Simulation summary

amorphous phase of In-Ga-Zn-O with 5:1:6 cation stoichiometry, O atom (bonded to 3 In and 1 Zn; 2.93 Å from the defect) at an O vacancy holding two H (charge 0; as one H on metal and a hydroxyl; the missing O was bonded to 2 In and 1 Ga; nearest metals Ga at 1.9 Å, In at 2.3 Å, In at 2.5 Å, Zn at 3.2 Å and Zn at 3.8 Å) / LAK on r2SCAN geometries (remark: such values missed their lab check; a learned potential made the glass; it may ionize in a larger cell) / NQCC C_Q for ¹⁷O 3.58 MHz